Task: estimate the PBE0@PBE result for tetragonal SnGeO2 in P4/nmm (+2% uniaxial strain along [110]).
Answer: calculated band gap 2.3 eV